Formula & Space group & System & Theory & Remark & Result \\
\hline
layered perovskite BaLa2In2O7 & - & Pr_La, in the growth that favours it most & r²SCAN with HSE06 band edges & - & formation energy ΔE_f with the Fermi level at the center of the bandgap -0.03 eV \\
Y2Cu2O5 & Pnma & Cu_Y + Y_Cu antisite pair, charge: 0 & DFT (r2SCAN) & ends as another defect, in which an exchanged atom lies far from the site that it was given & defect formation energy E_form of a closely spaced antisite pair 3.00 eV \\
HgCd2Se3 & Cc & Va_Se, site 4a at 0.37 0.42 0.12 & DD-RSH-CAM & further charges may be stable & (+2/0) defect level above the top of the valence band 1.15 eV; (+2/0) defect level below the bottom of the conduction band 0.13 eV \\
Li4GeO4 & Cmcm & Eu_Li, site 8g at 0.15 0.27 0.25 & hybrid DFT (HSE06) & - & (+2/+1) defect level above the top of the valence band 2.51 eV; (+2/+1) defect level below the bottom of the conduction band 3.68 eV; (+1/-1) defect level above the top of the valence band 4.91 eV; (+1/-1) defect level below the bottom of the conduction band 1.28 eV \\